DFT results

Within PET-OMat-S (machine-learned potential), orthorhombic Cu2HgSnS2Se2 (Fmm2, orthorhombic) is found to have a ΔE_f of -0.28 eV/atom.